Computed values

Pca2₁ HfO2 with 3.12% Sn on the cation sites, cell and ions relaxed to zero stress, single Hf31SnO64 SQS cell, single-domain state, 1 along the long axis, 3 along P measured from the fluorite phase | r2SCAN (remark: not checked against measurements) | elastic stiffness constant C44: 97 GPa | elastic stiffness constant C55: 90 GPa | elastic stiffness constant C66: 135 GPa
Si-doped rutile TiO2 (1 Si replacing Ti in 8 formula units), C2/m, stress-free | r2SCAN+rVV10 (remark: not checked against measurements) | VBM O fraction: 0.98 | Ti weight at the conduction band minimum (CBM): 0.92 | O weight at the conduction band minimum (CBM): 0.07
amorphous In-Ga-Zn oxide (In:Ga:Zn = 1:3:2), In atom (bonded to 5 O; 4.00 Å from the defect) at an O vacancy (charge +2; the missing O was bonded to 3 Ga; nearest metals Ga at 1.9 Å, Ga at 1.9 Å, Ga at 2.4 Å, Zn at 2.7 Å and Zn at 3.1 Å) | r2SCAN (remark: such values missed their lab check, which had only other elements; a learned potential made the glass; the sign means little, as η is near 1) | quadrupole coupling constant C_Q of ¹¹⁵In: -150 MHz | quadrupolar asymmetry: 0.92
a free-standing (011) film of 5 cation layers cut from polar orthorhombic (Pmn21) HfO2, indexed on a 3.4 × 5.1 × 3.8 Å cell, 1×2 cell, with 1 × (O²⁻ added on the positive face and O²⁻ taken off on the negative face) per 87 Å² cell | one-shot HSE06 on r2SCAN+rVV10 orbitals and geometries (remark: not checked against measurements) | polymorph energy of the bulk from which the slab was cut, measured from the monoclinic (P21/c) bulk: 136.2 meV per cation
*Mo(CH2CHCHCH2) → *Mo + *CH2CHCHCH2 on Mo(110) | r2SCAN+rVV10//rev-vdW-DF2 (remark: the same calculation in rev-vdW-DF2 missed its lab check) | barrier height from the adsorbed reactant to the transition state: 0.72 eV
adsorbed BF3 on Ru(0001) | detailed balance with unit sticking on r2SCAN+rVV10//rev-vdW-DF2 (remark: the same calculation in rev-vdW-DF2 missed its lab check on binding energies) | log10(k_des/s⁻¹) at 200 °C: 11.6 | log10(k_des/s⁻¹) at 300 °C: 12.0 | log10(k_des/s⁻¹) at 400 °C: 12.2
clean Ge(001)-(2×1) surface, reaction N (adatom) + Ge (top layer) → N (top layer) + Ge (adatom) (an adatom's exchange into the top layer), surface cell area 2.56 nm² | transition-state theory on r2SCAN+rVV10 (remark: not checked against measurements) | log10 k_int (k_int in s⁻¹, from an intermediate) at 300 °C: 9.2 | log10 k_int (k_int in s⁻¹, from an intermediate) at 400 °C: 9.7 | log10 k_int (k_int in s⁻¹, from an intermediate) at 500 °C: 10.1
gas-phase reaction BMe(NMe2)2 → B(NMe2)2 + Me | ωB97M(2)//PBE0-D3(BJ) (remark: not checked against measurements) | DH_298 (bond dissociation enthalpy): 425.1 kJ mol⁻¹
saddle point for the gas-phase MoO2I2 + N2H4 → MoO2(NH2NH)I + HI protonolysis reaction, singlet pathway, elementary step 2 of 2 | ωB97X-D3(BJ) | imaginary-mode wavenumber (magnitude): 526 cm-1 | total Hirshfeld charge of the reactant 1 fragment: -0.26 e
gas-phase reaction Ti(NH2)2(NMe2)2 → Ti(NH2)2(NMe2) + NMe2 | a collision-limit estimate on PBE0-D3(BJ) (remark: not checked against measurements) | upper-limit estimate of log10(k_∞ / s⁻¹) at T = 200 °C: -13.5 | upper-limit estimate of log10(k_∞ / s⁻¹) at T = 300 °C: -7.7 | upper-limit estimate of log10(k_∞ / s⁻¹) at T = 400 °C: -3.7
Si(100)(2×1)-Br, one Br atop each dimer atom, etch step (*Si)2(*SiBr)SiBr + H(g) → Si-H-Si, with the radical bridging the two atoms whose bond has parted (H• breaking the Si-Si dimer bond), surface unit cell of 1.18 nm² | r2SCAN+rVV10 (remark: its electronic state is in doubt) | length of the newly formed Si-H bond in the product: 1.65 Å
amorphous InGaZnO4 of low density (4.75 g/cm³), In atom (neighbours O at 2.12, 2.12, 2.16, 2.20 and 2.20 Å; nearest metal Zn at 2.98 Å; 5.64 Å from the defect) at an O vacancy holding one H (charge 0; as H on metal; the missing O was bonded to 2 Ga and 1 Zn; nearest metals Zn at 1.7 Å, Ga at 1.7 Å, Ga at 2.7 Å, Ga at 3.6 Å and In at 3.8 Å) | HSE06 on r2SCAN geometries (remark: a learned potential made the glass; it may ionize in a larger cell; this form is never the stable one in HSE06) | s-projected atomic spin population (PAW sphere): 0.017 electrons | p-electron spin moment of the atom within its PAW sphere: 0.011 electrons | d-orbital spin population in the atom's PAW sphere: 0.006 electrons
B20 CoSi [P213], r2SCAN-optimized geometry | r2SCAN + Boltzmann transport with a constant mean free path (remark: not checked against measurements) | three-axis-averaged transverse orbital Δρ/ρ(0) at Bℓ = 100 T nm (ℓ the mean free path): 1.6 % | three-axis-averaged transverse orbital Δρ/ρ(0) at Bℓ = 1000 T nm (ℓ the mean free path): 68 % | orbital Δρ_∥/ρ_0 averaged over three axes at Bℓ = 100 T·nm: 0.26 % | orbital Δρ_∥/ρ_0 averaged over three axes at Bℓ = 1000 T·nm: 5.0 %
gallium zinc oxide (amorphous, 1 Ga per 1 Zn), Zn atom (bonded to 4 O; 3.47 Å from the defect) at interstitial H (charge -1; as a hydroxyl; nearest metals Ga at 2.3 Å, Zn at 2.5 Å, Zn at 2.8 Å, Zn at 2.9 Å and Zn at 3.0 Å) | HSE06 on r2SCAN geometries (remark: such values missed their lab check; a learned potential made the glass; metals trap two of the electrons, and in HSE06 such forms are almost never as stable as charge +1; includes a lasting rearrangement of the glass) | ⁶⁷Zn C_Q: -33.1 MHz
unsupported 5-cation-layer ZrO2 (111) slab cleaved from the monoclinic P21/c phase, +3% in-plane biaxial strain, unpassivated | r2SCAN+rVV10 (remark: not checked against measurements) | layer-averaged cation Bader charge (cation layer 1 from the surface, mean of top and bottom): 2.62 e | layer-averaged cation Bader charge (cation layer 2 from the surface, mean of top and bottom): 2.67 e | layer-averaged cation Bader charge (cation layer 3 from the surface, mean of top and bottom): 2.67 e
Pca2₁ Hf0.5Zr0.5O2 with 3.12% Ge on the cation sites, σ = 0, one Zr16Hf15GeO64 SQS supercell, coherent polarization reversal with polar/spacer layer exchange | r2SCAN+rVV10 | mean anion shift relative to the cation sublattice: 0.533 Å | path-averaged effective charge of an anion: -1.95 e